Simulation summary

CuNd2KS4 (space group #63) (calculated at 300 K) was studied in r2SCAN, where its phonon thermal conductivity in the a direction inside one 100 nm grain equals 2.3 W/mK, its κ_L ∥ b (within one 100 nm grain) equals 1.0 W/mK and its κ_L along c in a single 100 nm grain equals 1.2 W/mK.